DFT results

r2SCAN+rVV10//rev-vdW-DF2 gives an overlayer of NH2 on Si-terminated TaSi2(10-12) (1.53 nm² of surface per periodic cell) (remark: not checked against measurements; the surface itself rearranges; lies above a mixture of thinner and denser layers in rev-vdW-DF2) an average formation energy per adsorbed species at 13.8 per square nanometre, relative to NH3 and H2 in the gas phase of -0.43 eV.
rev-vdW-DF2 gives an adlayer of Al(CH3) on Al/Ir-terminated IrAl(110) (1.02 nm² cell) (remark: not checked against measurements; at best metastable in rev-vdW-DF2; a forced packing, past saturation) an average formation energy per adsorbed species at 11.7 per square nanometre, referred to solid aluminum and the gases CH4 and H2 of 0.21 eV.
r2SCAN+rVV10//rev-vdW-DF2 gives N(CH3)2-covered Co/Si-terminated CoSi(100) (1.17 nm² of surface per periodic cell) (remark: not checked against measurements; the slab's lower magnetic state isn't used) an adsorbate formation energy, averaged over all adsorbates at 6.0/nm², with respect to CH4(g), NH3(g) and H2(g) of 1.79 eV.
r2SCAN+rVV10//rev-vdW-DF2 predicts that the Ni(111) surface with a cyclopentadienyl adlayer (0.85 nm² of surface per periodic cell) (remark: not checked against measurements) has an average formation energy per adsorbed species at 1.2 per square nanometre, relative to CH4 and H2 in the gas phase of 4.83 eV, an average formation energy per adsorbed species at 2.4 per square nanometre, relative to CH4 and H2 in the gas phase of 4.98 eV and an average formation energy per adsorbed species at 3.5 per square nanometre, relative to CH4 and H2 in the gas phase of 5.15 eV.
RPBE//rev-vdW-DF2 predicts that CH2CHCH2-covered Ni/Si-terminated NiSi(111) (1.16 nm² of surface per periodic cell) (remark: not checked against measurements) has an average formation energy per adsorbed species at 0.9 per square nanometre, relative to CH4 and H2 in the gas phase of 2.25 eV, an average formation energy per adsorbed species at 1.7 per square nanometre, relative to CH4 and H2 in the gas phase of 2.31 eV, an average formation energy per adsorbed species at 2.6 per square nanometre, relative to CH4 and H2 in the gas phase of 2.36 eV, an average formation energy per adsorbed species at 3.5 per square nanometre, relative to CH4 and H2 in the gas phase of 2.94 eV and an average formation energy per adsorbed species at 5.2 per square nanometre, relative to CH4 and H2 in the gas phase of 3.60 eV.
rev-vdW-DF2 gives SiF adsorbed on Rh(111) (1.01 nm² of surface per periodic cell) an adsorbate formation energy, averaged over all adsorbates at 1.0/nm², with respect to HF(g), SiH4(g) and H2(g) of -3.14 eV, an adsorbate formation energy, averaged over all adsorbates at 4.0/nm², with respect to HF(g), SiH4(g) and H2(g) of -3.14 eV, an adsorbate formation energy, averaged over all adsorbates at 6.0/nm², with respect to HF(g), SiH4(g) and H2(g) of -3.13 eV, an adsorbate formation energy, averaged over all adsorbates at 7.9/nm², with respect to HF(g), SiH4(g) and H2(g) of -3.11 eV, an adsorbate formation energy, averaged over all adsorbates at 9.9/nm², with respect to HF(g), SiH4(g) and H2(g) of -2.91 eV and an adsorbate formation energy, averaged over all adsorbates at 12.9/nm², with respect to HF(g), SiH4(g) and H2(g) of -2.47 eV.
optB88-vdW//rev-vdW-DF2 predicts that P adlayer on the mixed Co/Si-terminated CoSi2(110) surface (1.21 nm² of surface per periodic cell) (remark: not checked against measurements) has an average formation energy per adsorbed species at 0.8 per square nanometre, relative to PH3 and H2 in the gas phase of -1.03 eV, an average formation energy per adsorbed species at 2.5 per square nanometre, relative to PH3 and H2 in the gas phase of -0.93 eV, an average formation energy per adsorbed species at 4.9 per square nanometre, relative to PH3 and H2 in the gas phase of -0.87 eV, an average formation energy per adsorbed species at 9.9 per square nanometre, relative to PH3 and H2 in the gas phase of -0.79 eV, an average formation energy per adsorbed species at 12.4 per square nanometre, relative to PH3 and H2 in the gas phase of -0.67 eV and an average formation energy per adsorbed species at 14.8 per square nanometre, relative to PH3 and H2 in the gas phase of -0.51 eV.
optB88-vdW//rev-vdW-DF2 gives N(CH3)2/PtSi(011), Si-terminated (axes b < a < c) (1.58 nm² of surface per periodic cell) (remark: not checked against measurements; the surface itself rearranges) an adsorbate formation energy, averaged over all adsorbates at 5.7/nm², with respect to CH4(g), NH3(g) and H2(g) of 0.82 eV.